Computed values

Crystal, Symmetry, Case, Method, Remark, Result
reaction Rh(cod)(Cp)* → Rh(cyclo[CH2CH2CHCHCH2CHCHCH])(Cp)* + H* on Rh(211) precovered with 7.9 NH per nm², -, "1.78 nm² cell, cod: 1,5-cyclooctadiene", optB88-vdW//rev-vdW-DF2, the same calculation in rev-vdW-DF2 missed its lab check on clean surfaces' barriers; any barrier to entering the layer is left out, transition-state energy referenced to the vapor-phase reactant 0.08 eV
MgO (magnesium oxide), Fm-3m, "substitutional Pd on the Mg site, q = +2, no scattering by free electrons or holes", PBEsol (partly with r2SCAN force constants) + T-matrix and Boltzmann transport, the same calculation in r2SCAN missed its lab check on dopants that give free carriers; the defect's scattering is probably a little low, defect density required to reduce the lattice thermal conductivity by 10% at 300 K 2.6e+19 cm^-3; defect density required to reduce the lattice thermal conductivity by 50% at 300 K 3.6e+20 cm^-3
hydroxylated m-HfO2(-111) (2.3 terminal OH and 2.3 μ-OH per nm²), -, "band of the Hf-O stretch of OH bonded to Hf (one mode per cell) at the reacting site before the step O-H* + O-Hf(OH)3* → (O)2Hf(OH)2* + H2O (earlier: HfCl4 binds at O-H and loses Cl as HCl, then H2O replaces the grafted group's Cl with OH, releasing HCl (three times)), A_cell = 1.3 nm²", PBEsol, such values missed their lab check in r2SCAN+rVV10, harmonic vibrational frequency 698 cm^-1
pristine Ta-terminated θ-TaN (0001) surface, -, "ordered monolayer of the phosphonic acid C4H11O3P (R-PO(OH)2 → RPO3H* + ½ H2, R = butyl)", optB88-vdW on rev-vdW-DF2 geometries, "this kind of calculation missed its lab check; at one density or more, a head's P has sunk onto the metal, so it's no plain phosphonate; at one density or more, a proton has passed between the heads, so the equation gives their average form; at one density or more, a packing that reacted further is lower, so the layer may not last", "packing density with the lowest energy per molecule among 3.36, 3.84 and 4.48 3.84 molecules/nm²"